Simulation summary

Crystal	System	Theory	Remark	Transition level above valence band (0/-1) [eV]	Transition level below conduction band (0/-1) [eV]
rhombohedral Bi$_{2}$Te$_{3}$	ruthenium dopant on a bismuth site	DD-RSH-CAM	spin-orbit coupling matters here, and is left out; less sure for a partly filled d or f shell; this method missed its lab check	0.25	0.45
alpha-Al$_{2}$O$_{3}$	silicon dopant on an aluminum site next to hydrogen in an interstitial position, net spin moment: 0 μB for charge 0, 1 μB for charge -1	HISS	this method missed its lab check	7.16	2.29